Simulation summary

Compound; Method; Remark; Static permittivity of the film along the normal
film of hexagonal BeO(11-20) on cubic Fe(100); r²SCAN+rVV10; this method missed its lab check; 6.70
R-3c AlF3(11-20) on Pm-3m NiAl(110); r²SCAN+rVV10; this method missed its lab check; 4.78
film of orthorhombic YF3(010) on tetragonal Mo2N(001); r²SCAN+rVV10; this method missed its lab check; 8.95
film of monoclinic HfO2(10-1) on cubic Fe(110); r²SCAN+rVV10; this method missed its lab check; 16.2
film of polar orthorhombic ZrO2(110) on face-centered cubic Au(110); r²SCAN+rVV10; this method missed its lab check; 24.4
film of hexagonal AlN(10-10) on cubic TiN(100); r²SCAN+rVV10; this method missed its lab check; 7.89
film of monoclinic ZrO2(110) on cubic Ir(100); r²SCAN+rVV10; this method missed its lab check; 21.1
film of orthorhombic LaLuO3(100) on face-centered cubic Pt(100); r²SCAN+rVV10; this method missed its lab check; 25.5
P63mc AlN(11-20) on P63mc MoN(11-20); r²SCAN+rVV10; this method missed its lab check; 7.85
P-3m1 Ca(OH)2(0001) on monolayer WS2; r²SCAN+rVV10; this method missed its lab check; 4.32
film of cubic SrF2(111) on cubic NiAl(111); r²SCAN+rVV10; this method missed its lab check; 6.38
film of t-ZrO2(001) on hexagonal Ru(10-11); r²SCAN+rVV10; this method missed its lab check; 17.5
film of monoclinic Nb2O5(100) on hexagonal Ru(0001); r²SCAN+rVV10; "carriers leaked into the film; it rests on a soft mode; this method missed its lab check"; 39.7
film of cubic MgAl2O4(100) on hexagonal WN(10-12); r²SCAN+rVV10; this method missed its lab check; 7.96
film of rhombohedral YOF(0001) on CaF2-type NiSi2(111); r²SCAN+rVV10; this method missed its lab check; 11.3
film of cubic SrF2(111) on 1L-MoTe2; r²SCAN+rVV10; this method missed its lab check; 6.40